formula & space group & system & method & remark & result \\
\hline
Nb2VN3 & R32 & +0.8% uniaxial strain along [1-100] & r2SCAN meta-GGA & - & average DOS within approximately ±0.2 eV of the Fermi level 0.105 states/eV per atom; ΔE vs. the undeformed cell 0.863 meV/atom; uniaxial stress (tension positive) 3.737 GPa \\
In$_{2}$Zr$_{2}$Se$_{3}$S$_{3}$ & Pm, #6 & - & DFT-LDA & - & average DOS within approximately ±0.2 eV of the Fermi level 0.556 states/eV per atom \\
HoTeH & P$\bar{6}$m2, #187 & - & PBEsol+SOC & not the ground state & average DOS within approximately ±0.2 eV of the Fermi level 1.535 states/eV per atom; maximum spin magnetic moment on a single atom 3.599 μB; largest single-atom μ$_{orb}$ (magnitude) 4.025 μB \\
Sc$_{2}$BiSe & Pmmn, #59 & - & r2SCAN meta-GGA & - & average DOS within approximately ±0.2 eV of the Fermi level 0.478 states/eV per atom; arithmetic mean of the Voigt and Reuss shear moduli 43.60 GPa; Young's modulus E in the Hill approximation 109.1 GPa; VRH Poisson's ratio 0.251; speed of sound (longitudinal, polycrystalline) 4.450 km/s; v$_{t}$ (polycrystal) 2.567 km/s \\
Y$_{2}$Re$_{2}$CSi$_{2}$ & C2/m, #12 & - & optB88-vdW & - & average DOS within approximately ±0.2 eV of the Fermi level 0.545 states/eV per atom \\
IrCu$_{4}$Ag & P3m1, #156 & +2% uniaxial strain along [11-20] & AM05 & doubtful: the average over energy may be far from the value at the Fermi level itself, and can even change the other way & average DOS within approximately ±0.2 eV of the Fermi level 0.539 states/eV per atom \\
Ru$_{3}$Ni & Pmm2, #25 & - & DFT (PBEsol) & - & average DOS within approximately ±0.2 eV of the Fermi level 1.000 states/eV per atom; average v$_{F}$ 3.567 10⁵ m/s; arithmetic mean of the Voigt and Reuss shear moduli 152.7 GPa; Young's modulus E in the Hill approximation 394.9 GPa; VRH Poisson's ratio 0.293; speed of sound (longitudinal, polycrystalline) 6.636 km/s \\
V$_{2}$Pt$_{3}$ & Immm, #71 & +3% biaxial strain in the (100) plane & DFT (PBEsol) & - & average DOS within approximately ±0.2 eV of the Fermi level 0.838 states/eV per atom; ΔE vs. the undeformed cell 42.19 meV/atom; average in-plane stress (tensile positive) 15.27 GPa \\
ZrRhAl$_{5}$ & P4/mmm, #123 & - & DFT (PBEsol) & - & average DOS within approximately ±0.2 eV of the Fermi level 0.327 states/eV per atom; arithmetic mean of the Voigt and Reuss shear moduli 75.52 GPa; Young's modulus E in the Hill approximation 187.6 GPa; elastic stiffness coefficient c$_{11}$ 233.6 GPa; elastic stiffness coefficient c$_{12}$ 47.25 GPa; elastic stiffness coefficient c$_{13}$ 72.92 GPa \\
NbWAl2Rh2 & Imm2 & on the lattice of NbWRu2Rh2 & r2SCAN meta-GGA & - & average DOS within approximately ±0.2 eV of the Fermi level 0.851 states/eV per atom \\
NiMoO$_{3}$ & R$\bar{3}$, #148 & - & WC & - & average DOS within approximately ±0.2 eV of the Fermi level 0.377 states/eV per atom; spin polarization near the Fermi level 35.16 %; maximum spin magnetic moment on a single atom 1.136 μB \\
fcc indium & - & - & DFT (PBEsol) & - & average DOS within approximately ±0.2 eV of the Fermi level 0.432 states/eV per atom; average v$_{F}$ 14.97 10⁵ m/s; structural energy difference relative to the I4/mmm form -0.28 meV/atom \\
Ru$_{3}$Pt & Imm2, #44 & +3% shear strain between [100] and [010] & r2SCAN+SOC & - & average DOS within approximately ±0.2 eV of the Fermi level 1.034 states/eV per atom; average v$_{F}$ 3.855 10⁵ m/s \\
Mo$_{2}$IrO$_{6}$ & P$\bar{3}$m1, #164 & at 2.5 GPa & DFT-LDA & not the ground state & average DOS within approximately ±0.2 eV of the Fermi level 0.441 states/eV per atom; spin polarization near the Fermi level -47.96 %; maximum spin magnetic moment on a single atom 1.559 μB \\
Ti6AlGaN2 & Amm2 & - & r2SCAN meta-GGA & - & average DOS within approximately ±0.2 eV of the Fermi level 0.563 states/eV per atom \\
V2WFe & Fm-3m & - & OFR2 & - & average DOS within approximately ±0.2 eV of the Fermi level 0.489 states/eV per atom \\